First-principles data

Q: What does r2SCAN+rVV10 give for the etch step (*Si)3Si(OH) + H2O(g) → (*Si)2Si(OH)2 + *SiH (H2O breaking the Si-Si back bond) on Si(111), with one OH on each top Si atom (1.15 nm² cell) (remark: this method missed its lab check on barriers)?
A: The activation barrier (from the adsorbed state) is 1.89 eV, the transition-state energy (relative to the separated reactants) is 1.05 eV and the reverse barrier is 1.56 eV.

Q: What does HSE06 ΔSCF on r2SCAN+rVV10 geometries give for an O atom (bonded to C and Si, and to Zr of the surface; accepting an H bond from O; one of 3 alike) of intact adsorbed Si(nPr)(OMe)3 on hydroxylated monoclinic ZrO2(-111), with 4.5 bridging OH per nm² (coverage 0.75 per nm²) (remark: not checked against measurements; a bond of the surface opens)?
A: The core-level O 1s binding-energy shift (relative to O bonded to C and Si in gaseous Si(nPr)(OMe)3) is -0.33 eV.

Q: What does HISS give for Ti on C's site in C in Fd-3m (net spin 0 μB at charge 0 and 1 μB at charge -1) (remark: such values missed their lab check)?
A: The vertical emission energy if radiative (electron capture at charge 0) is 0.79 eV, the vertical photoionization energy (electron release from charge -1) is 1.67 eV, the vertical emission energy if radiative (hole capture at charge -1) is 4.35 eV and the vertical photoionization energy (hole release from charge 0) is 5.23 eV.

Task: estimate the rev-vdW-DF2 result for the reaction Cu(hfac)2(g) + 2 AlH3(N(CH3)3)(g) → Cu(s) + 2 AlH2(hfac)(g) + 2 N(CH3)3(g) + H2(g) (hfac: hexafluoroacetylacetonate) (remark: this method missed its lab check, putting depositions too far uphill).
Answer: electronic reaction energy -2.94 eV, reaction free energy with each gas at 1 bar (200 °C) -4.45 eV, reaction free energy with each gas at 1 bar (300 °C) -4.73 eV and reaction free energy with each gas at 1 bar (400 °C) -5.02 eV

Q: What does HSE06 ΔSCF give for an N atom (bonded to 1 H at 1.02 Å and 2 Si at 1.71 to 1.76 Å; 2.9 Å from the defect's centre; 5.6 Å into the amorphous Si3N4 from the other interface) at an N vacancy (charge +1; 3.6 Å into the amorphous Si3N4 from the interface) in a stack of Si3N4 on Si(111) (remark: atoms' shifts narrowly missed their lab check; one small model of the interface; atoms move off their sites)?
A: The core-level N 1s binding-energy shift (relative to the same atom without the defect) is 1.09 eV.

Q: What does rev-vdW-DF2 with HSE06 band edges give for aluminum-site niobium (Nb_Al) in ordered Sc0.125Al0.875N in #8 (ordered alloy, Wyckoff position 2a, coordinated by 4 N at an average distance of 1.91 Å, chemical potentials referenced to the elemental phases) (remark: not checked against measurements)?
A: The formation energy with Fermi level in mid gap is 2.60 eV and the most stable charge with Fermi level in mid gap is 2 e.

Q: What does HSE06-D3(BJ)//r2SCAN+rVV10 with a ωB97M-V cluster correction give for the etch step (*CH2)2(*O)SiF + HF(g) + H2O(g) → (*CH2)2SiF2 + *OH + H2O(g) (HF breaking the Si-O back bond, with H2O as the proton's relay; CH2 in place of two of the site's O neighbours) on single-silanol-terminated (101) surface of α-cristobalite SiO2 with a hydroxyl density of 4.9 nm⁻² (simulation cell of 1.63 nm²) (remark: not checked against measurements)?
A: The co-adsorption energy of both molecules before reaction (negative if bound) is -1.26 eV, the reaction energy (from the separated reactants to the separated products) is 0.01 eV and the reaction energy (from the separated reactants to the adsorbed products, before desorption) is -0.60 eV.

Task: estimate the rev-vdW-DF2 with HSE06 band edges result for chlorine at an interstitial site (Cl_i) in ordered Ga0.875Al0.125As in #216 (ordered compound, μ_i set to the pure elements) (remark: a lower state may be missing; not checked against measurements).
Answer: formation energy with Fermi level in mid gap 1.41 eV and most stable charge with Fermi level in mid gap 1 e